AlTe in I4/mcm, #140 / r²SCAN / max. Γ phonon freq. (computed cell): 343.4 cm⁻¹
Nb₃Se in Pm3̄n, #223 / PBEsol / max. Γ phonon freq. (computed cell): 285.6 cm⁻¹ / polycrystalline Poisson's ratio ν (Hill average): 0.304 / longitudinal acoustic velocity (polycrystalline average): 5.608 km/s / transverse wave speed cT in a polycrystalline solid: 2.974 km/s / Debye temperature from elastic constants: 388.3 K
ordered Hf₁.₅Zr₀.₅Si in Fmm2, #42 / PET-MAD-S 1.6 (machine-learned potential) / max. Γ phonon freq. (computed cell): 322.3 cm⁻¹ / excess enthalpy over a mechanical mixture of I4/mcm Hf₂Si and I4/mcm Zr₂Si: 0.519 meV per atom
ordered Mg₀.₂Zn₀.₈Se₀.₄S₀.₂Te₀.₄ in Cm, #8 / r²SCAN / max. Γ phonon freq. (computed cell): 335.6 cm⁻¹ / excess enthalpy over a mechanical mixture of Cm MgZn₄Se₃Te₂ and Cm MgZn₄S₃Te₂: 2.265 meV per atom
Ga2Al2TeSe5 in P1 / HSE06 / max. Γ phonon freq. (computed cell): 412.5 cm⁻¹ / excess enthalpy over a mechanical mixture of Cc GaAlSe₃ and Cc GaAlTe₃: 0.115 meV per atom
AsP₃Te₆ in Cm, #8 / r2SCAN+D3(BJ) / max. Γ phonon freq. (computed cell): 304.4 cm⁻¹ / excess enthalpy over a mechanical mixture of C2/m As₂Te₃ and C2/m P₂Te₃: 1.292 meV per atom
ordered BeGeP₀.₅As₀.₅Bi in P1, #1 / PBEsol / max. Γ phonon freq. (computed cell): 595.8 cm⁻¹ / excess enthalpy over a mechanical mixture of C2 Be₂Ge₂PAs₃ and C2 Be₂Ge₂PBi₃: 8.105 meV per atom
Cs2K2H3Br in Pmmm / vdW-DF3-opt2 / max. Γ phonon freq. (computed cell): 698.5 cm⁻¹
rhombohedral FeF₃ / HSE06 (remark: not the ground state) / max. Γ phonon freq. (computed cell): 657.5 cm⁻¹ / maximum spin magnetic moment on a single atom: 4.318 Bohr magnetons [experiment: ordered moment 4.45 μB (rhombohedral, for Fe, neutron diffraction)]
B1 InN / PBEsol / max. Γ phonon freq. (computed cell): 479.0 cm⁻¹ / polycrystalline Poisson's ratio ν (Hill average): 0.255 / longitudinal acoustic velocity (polycrystalline average): 6.118 km/s / transverse wave speed cT in a polycrystalline solid: 3.507 km/s / Debye temperature from elastic constants: 498.9 K [experiment: InN (P63mc): Debye temperature 660 K (298 K)]
ordered Ga₀.₇₅Al₀.₂₅As₀.₂₅Sb₀.₂₅P₀.₅ in Pmm2, #25 / HISS+SOC / max. Γ phonon freq. (computed cell): 419.4 cm⁻¹ / excess enthalpy over a mechanical mixture of Pmm2 Ga₃AlAsSb₃ and Pmm2 Ga₃AlAsP₃: 31.91 meV per atom
ordered CoNiAs₀.₇₅P₀.₂₅ in I4mm, #107 / MACE-MPA-0 (machine-learned potential) / max. Γ phonon freq. (computed cell): 413.1 cm⁻¹ / excess enthalpy over a mechanical mixture of P4/nmm CoNiP and P4/nmm CoNiAs: 3.947 meV per atom
ordered Sn₀.₅Ge₀.₅O₂ in I4₁md, #109 / r2SCAN+D3(BJ)-ATM / max. Γ phonon freq. (computed cell): 836.6 cm⁻¹ / excess enthalpy over a mechanical mixture of P42/mnm GeO₂ and P42/mnm SnO₂: 49.54 meV per atom
NbSe₂H in R3m, #160 / SevenNet-0+D3(BJ) (machine-learned potential) / max. Γ phonon freq. (computed cell): 1284 cm⁻¹
Al₂ZrO₅ in Cmcm, #63 / r2SCAN+D3(BJ) / max. Γ phonon freq. (computed cell): 865.5 cm⁻¹
HfRuFeGe in F4̄3m, #216 / SevenNet-0 (machine-learned potential) / max. Γ phonon freq. (computed cell): 205.5 cm⁻¹
AlPd₃ in R3̄m, #166 / MACE-MPA-0 (machine-learned potential) / max. Γ phonon freq. (computed cell): 223.0 cm⁻¹
Ag₂ZnSnS₄ in I4̄, #82 / HISS / max. Γ phonon freq. (computed cell): 363.6 cm⁻¹
MnTe in F-43m / r²SCAN / max. Γ phonon freq. (computed cell): 187.9 cm⁻¹ / maximum spin magnetic moment on a single atom: 4.642 Bohr magnetons [experiment: MnTe (NiAs type, P63/mmc): ordered moment 5 μB (for Mn)]
ordered HfSb₀.₂₅As₀.₇₅Bi in I4mm, #107 / r²SCAN / max. Γ phonon freq. (computed cell): 199.9 cm⁻¹
BaSrLaTaO6 in Cm / SevenNet-0 (machine-learned potential) / max. Γ phonon freq. (computed cell): 743.5 cm⁻¹
Ag2Bi2SeSF4 in Amm2 / r²SCAN / max. Γ phonon freq. (computed cell): 387.8 cm⁻¹
SrBiAsO₆ in P312, #149 / SG4 / max. Γ phonon freq. (computed cell): 642.5 cm⁻¹ / excess enthalpy over a mechanical mixture of P3̄1m SrBi₂O₆ and P3̄1m SrAs₂O₆: 24.17 meV per atom
NaCl-type ScP / HISS / max. Γ phonon freq. (computed cell): 332.2 cm⁻¹